Relaxed structures from a DFT study of the step S-H* + SiMe3(NMe2) → S-SiMe3* + HNMe2 on zinc-blende ZnS(110), with one H2S for each top Zn, a third of them split into SH and H

They can include metastable forms, forms that only their symmetry keeps from distorting, and reference structures, such as a clean host or a free molecule. Many lattices were held, and may come from another functional. Learned potentials proposed many of the starting structures, and made any amorphous part.

A slab (3 C, 20 H, 36 S, 1 Si and 30 Zn atoms), relaxed in r2SCAN+rVV10 with the first 24 atoms held:
90
Lattice="11.3905 0 0 0 10.7391 0 0 0 24" pbc="T T F"
S 1.895 3.932 4.759
S 5.694 3.935 4.752
S 9.492 3.94 4.75
S 1.895 9.301 4.759
S 5.688 9.309 4.75
S 9.487 9.304 4.752
Zn 0.001 4.998 5.33
Zn 3.793 4.993 5.326
Zn 7.592 4.996 5.322
Zn 3.789 10.368 5.33
Zn 7.589 10.366 5.322
Zn 11.387 10.363 5.326
Zn 1.89 2.691 6.708
Zn 5.689 2.686 6.693
Zn 9.492 2.686 6.687
Zn 1.901 8.06 6.708
Zn 5.689 8.055 6.687
Zn 9.491 8.056 6.693
S 3.791 1.343 6.823
S 7.591 1.341 6.817
S 11.386 1.336 6.819
S -0.001 6.712 6.823
S 3.794 6.706 6.819
S 7.59 6.71 6.817
S 1.897 4.004 8.679
S 5.699 4.008 8.655
S 9.494 4.002 8.67
Zn 3.793 5.36 8.745
Zn 7.605 5.363 8.721
Zn 11.385 5.36 8.743
S 1.883 9.383 8.667
S 5.696 9.36 8.669
S 9.491 9.353 8.682
Zn 3.805 10.717 8.724
Zn 7.598 10.717 8.717
Zn 11.36 10.735 8.723
Zn 5.684 2.597 10.487
Zn 1.895 7.984 10.506
S 3.781 1.314 10.615
S 7.618 1.333 10.603
S 0.001 1.36 10.593
Zn 1.91 2.74 10.64
Zn 9.493 2.742 10.633
S 3.803 6.698 10.63
S 7.59 6.717 10.601
S 11.382 6.681 10.648
Zn 5.683 8.102 10.638
Zn 9.502 8.082 10.65
S 5.651 4.105 12.317
S 1.967 9.502 12.362
Zn 7.653 10.582 12.383
Zn 11.283 10.665 12.388
Zn 0.023 5.203 12.46
Zn 7.684 5.357 12.451
Zn 4.024 0.09 12.591
S 1.903 3.919 12.601
S 9.472 3.953 12.604
Zn 3.609 5.44 12.596
S 5.748 9.328 12.567
S 9.519 9.276 12.619
H 5.555 3.288 13.387
H 1.909 8.662 13.417
H 7.036 7.813 13.796
H 1.079 2.145 13.872
H 10.526 2.207 13.906
H 7.986 2.37 13.897
H 4.349 7.747 13.889
S 0.083 1.341 14.364
S 3.996 1.421 14.445
H 6.251 1.438 14.414
S 0.171 6.697 14.41
S 7.366 6.657 14.443
H 10.294 7.157 14.434
S 7.619 1.19 14.454
S 3.888 6.641 14.512
H 5.985 6.39 14.611
H 4.302 0.422 15.292
H 1.779 3.917 15.46
H 9.832 3.91 15.455
C 9.935 4.532 16.347
Si 0.098 5.551 16.306
C 1.635 4.516 16.363
H 9.046 5.163 16.424
H 2.525 5.135 16.499
H 1.562 3.828 17.213
H 9.96 3.872 17.221
C 0.084 6.842 17.645
H 0.981 7.465 17.599
H 10.601 7.494 17.568
H 0.056 6.36 18.628

A slab (3 C, 20 H, 36 S, 1 Si and 30 Zn atoms), relaxed in rev-vdW-DF2 with the first 24 atoms held:
90
Lattice="11.3905 0 0 0 10.7391 0 0 0 24" pbc="T T F"
S 1.895 3.932 4.759
S 5.694 3.935 4.752
S 9.492 3.94 4.75
S 1.895 9.301 4.759
S 5.688 9.309 4.75
S 9.487 9.304 4.752
Zn 0.001 4.998 5.33
Zn 3.793 4.993 5.326
Zn 7.592 4.996 5.322
Zn 3.789 10.368 5.33
Zn 7.589 10.366 5.322
Zn 11.387 10.363 5.326
Zn 1.89 2.691 6.708
Zn 5.689 2.686 6.693
Zn 9.492 2.686 6.687
Zn 1.901 8.06 6.708
Zn 5.689 8.055 6.687
Zn 9.491 8.056 6.693
S 3.791 1.343 6.823
S 7.591 1.341 6.817
S 11.386 1.336 6.819
S -0.001 6.712 6.823
S 3.794 6.706 6.819
S 7.59 6.71 6.817
S 1.893 3.999 8.699
S 5.705 4.012 8.668
S 9.495 3.997 8.692
S 9.491 9.347 8.706
S 1.883 9.376 8.687
S 5.696 9.355 8.688
Zn 7.601 10.72 8.747
Zn 11.363 0.001 8.754
Zn 3.788 5.36 8.76
Zn 7.614 5.376 8.755
Zn 11.386 5.37 8.765
Zn 3.803 10.718 8.751
Zn 5.689 2.61 10.511
S 3.78 1.32 10.648
S 11.385 1.358 10.638
Zn 1.895 7.993 10.554
S 7.612 1.321 10.653
Zn 1.907 2.748 10.679
Zn 9.481 2.742 10.666
S 3.8 6.691 10.668
S 7.587 6.718 10.652
S 11.375 6.679 10.693
Zn 5.678 8.108 10.672
Zn 9.498 8.102 10.7
S 5.64 4.11 12.367
S 1.963 9.516 12.417
Zn 0.006 5.196 12.521
Zn 7.676 5.361 12.526
Zn 7.638 10.579 12.467
Zn 11.27 10.681 12.471
S 5.726 9.318 12.633
Zn 4.021 0.123 12.652
S 1.895 3.906 12.67
S 9.457 3.93 12.673
Zn 3.601 5.45 12.662
S 9.51 9.267 12.701
H 5.537 3.266 13.435
H 1.911 8.661 13.479
H 1.078 2.199 13.922
H 6.994 7.84 13.851
H 10.512 2.238 13.99
H 8.024 2.371 13.978
H 4.337 7.771 13.966
S 0.092 1.371 14.448
S 0.172 6.752 14.439
H 10.301 7.274 14.41
S 3.985 1.475 14.509
H 6.253 1.478 14.506
S 7.364 6.688 14.519
S 7.626 1.192 14.557
S 3.866 6.654 14.594
H 5.976 6.399 14.7
H 4.292 0.467 15.368
H 9.761 3.995 15.536
H 1.717 3.988 15.627
C 9.856 4.635 16.428
Si 0.022 5.672 16.382
C 1.569 4.635 16.507
H 8.955 5.265 16.496
H 2.464 5.267 16.618
H 9.886 3.981 17.318
H 1.491 3.984 17.396
H 10.479 7.678 17.534
H 0.872 7.654 17.625
C 11.358 7.028 17.672
H 11.297 6.586 18.682

A slab (3 C, 20 H, 36 S, 1 Si and 30 Zn atoms), relaxed in PBEsol with the first 24 atoms held:
90
Lattice="11.3905 0 0 0 10.7391 0 0 0 24" pbc="T T F"
S 1.895 3.932 4.759
S 5.694 3.935 4.752
S 9.492 3.94 4.75
S 1.895 9.301 4.759
S 5.688 9.309 4.75
S 9.487 9.304 4.752
Zn 0.001 4.998 5.33
Zn 3.793 4.993 5.326
Zn 7.592 4.996 5.322
Zn 3.789 10.368 5.33
Zn 7.589 10.366 5.322
Zn 11.387 10.363 5.326
Zn 1.89 2.691 6.708
Zn 5.689 2.686 6.693
Zn 9.492 2.686 6.687
Zn 1.901 8.06 6.708
Zn 5.689 8.055 6.687
Zn 9.491 8.056 6.693
S 3.791 1.343 6.823
S 7.591 1.341 6.817
S 11.386 1.336 6.819
S -0.001 6.712 6.823
S 3.794 6.706 6.819
S 7.59 6.71 6.817
S 5.705 4.014 8.636
S 1.895 4.003 8.665
S 9.495 4 8.658
Zn 3.789 5.346 8.719
Zn 7.615 5.361 8.718
Zn 11.387 5.354 8.724
S 1.883 9.381 8.655
S 5.698 9.355 8.654
S 9.494 9.352 8.671
Zn 3.805 10.7 8.709
Zn 7.602 10.703 8.707
Zn 11.364 10.725 8.714
Zn 5.699 2.58 10.441
Zn 1.895 7.991 10.497
S 3.782 1.316 10.577
S 7.617 1.306 10.59
S 11.385 1.365 10.563
Zn 1.905 2.725 10.607
Zn 9.477 2.722 10.6
S 3.801 6.701 10.591
S 7.606 6.708 10.593
S 11.382 6.686 10.617
Zn 5.702 8.075 10.6
Zn 9.505 8.09 10.636
S 5.654 4.086 12.259
S 1.961 9.532 12.324
Zn -0.001 5.194 12.415
Zn 7.646 10.569 12.397
Zn 11.28 10.71 12.389
Zn 4.038 0.076 12.526
Zn 3.642 5.402 12.517
Zn 7.672 5.362 12.466
S 5.743 9.298 12.534
S 1.895 3.923 12.562
S 9.458 3.935 12.573
S 9.535 9.288 12.6
H 5.519 3.245 13.331
H 1.872 8.671 13.382
H 1.064 2.298 13.715
H 4.376 7.765 13.748
H 6.998 7.802 13.728
H 10.497 2.309 13.787
H 8.003 2.367 13.784
H 10.408 7.449 14.121
S 0.21 6.776 14.247
S 0.088 1.451 14.273
S 4.079 1.454 14.345
H 6.198 1.46 14.314
S 7.604 1.2 14.394
S 3.976 6.636 14.419
S 7.308 6.634 14.402
H 5.808 6.42 14.504
H 4.373 0.469 15.231
H 9.786 4.089 15.475
H 1.628 4.084 15.603
Si 11.372 5.84 16.243
C 9.828 4.804 16.314
H 8.922 5.431 16.278
C 1.527 4.821 16.419
H 2.428 5.458 16.414
H 9.819 4.231 17.259
H 10.438 7.912 17.259
H 1.493 4.267 17.375
C 11.311 7.265 17.447
H 0.832 7.88 17.379
H 11.231 6.879 18.479
